Crystal & System & Theory & Remark & E$_b$ (positive if bound) vs. interstitial F 6.1 Å into amorphous InGaZn$_4$O$_7$, E$_F$ at the valence band maximum of amorphous InGaZn$_4$O$_7$ [eV] \\
\hline
V_O with added F near the a-HfO$_2$/a-InGaZn$_4$O$_7$ interface & at a depth of 0.9 Å in amorphous InGaZn$_4$O$_7$ from interface 2 & r2SCAN meta-GGA & one site in one model; a nearby site is lower; a lower state of another sort isn't counted; a lower structure may be missing; not checked against measurements & 3.18 \\